When the reaction MoO2Cl* → MoO2* + Cl* (further dissociation; following MoO2Cl2 → MoO2Cl* + Cl*; the grafted Mo is bonded to three Ge of the surface) on Ge(100)-p(2×2) with tilted dimers and no adsorbates (slab model with a 1.28 nm² lateral cell) is calculated with HSE06-D3(BJ)//r2SCAN+rVV10 (remark: not checked against measurements), the E_rxn is 0.33 eV.

We ran r2SCAN+rVV10 on the reaction MoF6 → MoF5* + F* on clean platinum (111) surface (1.07 nm² of surface per supercell) (remark: not checked against measurements; its electronic state is in doubt) and found that its ΔEr for forming the adsorbed products from the non-interacting reactants is 0.10 eV.

When the transformation of surface-bound Hf(NH2)I4 into surface-bound Hf(HI)(NH)I3 on the hafnium/nitrogen-terminated (100) face of HfN is calculated with optB88-vdW//rev-vdW-DF2 (remark: this method puts whole depositions too far uphill; the program warned about an electronic state), the reaction energy with each species adsorbed separately is 1.41 eV.

When the surface step SiN(ads) → N(ads) + Si(ads) on Mo3Si(110) with Si termination is calculated with RPBE//rev-vdW-DF2 (remark: not checked against measurements), the reaction energy with each species adsorbed separately is 0.30 eV.

When the reaction O-H* + MoO2Cl2 → O-MoO2Cl* + HCl on SiC (4H polytype, (0001) surface, one OH bound to each top Si) (0.98 nm² of surface per supercell) is calculated with ωB97M-V//r2SCAN+rVV10 (remark: not checked against measurements; on the hexagonally stacked one of this polytype's two terraces), the ΔEr for forming the adsorbed products from the non-interacting reactants is -0.74 eV, the overall energy change of reaction from isolated reactants to isolated products is -0.39 eV and the desorption energy E_des of the gas-phase product is 0.35 eV.

When the reaction MoCl5 → MoCl4* + Cl* at a full inhibitor layer of C6H6 (bound by C6H6 → C6H5* + ½ H2; 2.7 per nm²), less one molecule per cell, on clean tungsten (110) surface (1.48 nm² of surface per supercell) is calculated with rev-vdW-DF2//r2SCAN+rVV10 (remark: not checked against measurements), the ΔEr for forming the adsorbed products from the non-interacting reactants is -5.39 eV.

When the surface reaction SiI2CH2CHCH2* → SiICH2CHCH2* + I* on the Ni-terminated δ-Ni2Si(100) surface (axes b < a < c) is calculated with r2SCAN+rVV10//rev-vdW-DF2 (remark: not checked against measurements), the reaction energy with each species adsorbed separately is -0.31 eV.

When the reaction Al-O + H2O → Al-OH + H-O of one molecule with one Al-O bond in a-Al2O3 (for one representative 1.78 Å Al–O bond, attacked Al coordinated by 5 O, leaving O by 3 Al, at 129° and 136° to the breaking bond) is calculated with PBE0-D3(BJ) on r2SCAN+rVV10 geometries (remark: the same calculation in r2SCAN+rVV10 missed its lab check on reaction energies; a learned potential made the glass; other bonds change too; the search is unsure in glasses with a metal; the attacked bond doesn't fully break), the reaction energy ΔE referenced to the isolated molecule and the bare glass, negative if favorable is 0.37 eV.

When the reaction Co(Cp)* → Co* + (Cp)* on Al/Co-terminated CoAl(110) is calculated with rev-vdW-DF2 (remark: this method puts whole depositions too far uphill; the program warned about an electronic state), the reaction energy with each species adsorbed separately is 0.71 eV.

We ran RPBE//rev-vdW-DF2 on the reaction cyclo[CCCH2CH2CCHCH2CH2]* → cyclo[CCCH2CH2CCCH2CH2]* + H* on Ir(211) (remark: not checked against measurements) and found that its reaction energy with each species adsorbed separately is 0.68 eV.

We ran rev-vdW-DF2//r2SCAN+rVV10 on the reaction PhPO3H2 → C6H6O3P* + H* (by C-H scission; PhPO3H2 = phenylphosphonic acid) on bare Cu(111) (0.88 nm² cell) (remark: not checked against measurements) and found that its ΔEr for forming the adsorbed products from the non-interacting reactants is 0.03 eV.

When the reaction Ru(chd)(CO)3* + O* → Ru(cyclo[CH2CHCHCHCHCH])(CO)3* + OH* on Ru(0001) (chd: 1,3-cyclohexadiene) is calculated with rev-vdW-DF2 (remark: this method puts whole depositions too far uphill), the reaction energy with each species adsorbed separately is 0.40 eV.

When the reaction Ru(dmbd)(CO)3 → Ru(CO)3* + dmbd* (Ru(dmbd)(CO)3 = tricarbonyl(2,3-dimethylbutadiene)ruthenium) at a full inhibitor layer of trimethoxy(propyl)silane (bound by Si(nPr)(OMe)3 → SiC5H13O2* + CH3O*; 1.7 per nm²), less one molecule per cell, on clean TiN (100) facet (1.78 nm² of surface per supercell) is calculated with rev-vdW-DF2//r2SCAN+rVV10 (remark: not checked against measurements; its electronic state is in doubt), the ΔEr for forming the adsorbed products from the non-interacting reactants is -1.63 eV.

We ran r2SCAN+rVV10//rev-vdW-DF2 on the MoSi2(110) surface step SiHCl3(a) → SiHCl2(a) + Cl(a) (tetragonal phase, Mo/Si-terminated) (remark: not checked against measurements) and found that its reaction energy with each species adsorbed separately is -0.12 eV.

When the reaction Sc(acac)* → Sc* + acac* on Al/Sc-terminated Al3Sc(111) (acac: acetylacetonate) is calculated with rev-vdW-DF2 (remark: this method puts whole depositions too far uphill), the reaction energy with each species adsorbed separately is 1.34 eV.

We ran rev-vdW-DF2 on the surface reaction SiCl* + H* → HCl* + Si* on the Si-terminated TaSi2(10-12) surface (remark: not checked against measurements) and found that its reaction energy with each species adsorbed separately is 1.36 eV.